First-principles data

MoP [P-6m2, hexagonal], freestanding (10-10) thin film (t = 1.12 nm), thickness: 8 atomic layers, non-equivalent faces, top termination: P, top-side adsorbate: O (ordered, 9.7 atoms/nm²), T = 300 K, J ∥ [0001], projection: atomic spheres
functional: r²SCAN
G_layer/G_total (ballistic, layer 6 from the top, Mo): 13.2 %
G_layer/G_total (ballistic, layer 7 from the top, P): 2.0 %
G_layer/G_total (ballistic, layer 8 from the top, Mo): 35.6 %

Ti [P6_3/mmc, hexagonal], freestanding (0001) thin film (t = 3.94 nm), 17-layer slab at 300 K, current in the [11-20] direction, from site projections within atomic spheres
functional: r²SCAN
remark: magnetic here, unlike the bulk, perhaps spuriously; functionals differ widely on its moments
G_layer/G_total (ballistic, layer 1 from the top): 5.6 %
G_layer/G_total (ballistic, layer 2 from the top): 5.6 %
G_layer/G_total (ballistic, layer 3 from the top): 6.0 %
G_layer/G_total (ballistic, layer 4 from the top): 5.7 %
G_layer/G_total (ballistic, layer 5 from the top): 6.2 %
G_layer/G_total (ballistic, layer 6 from the top): 6.1 %